Calculated properties

ZrCu [P21/m]; r2SCAN; heat of formation -0.13 eV per atom
Na2Ta5S12 [P31m, No. 157]; r2SCAN; mean atomic volume 22.6 Å3/atom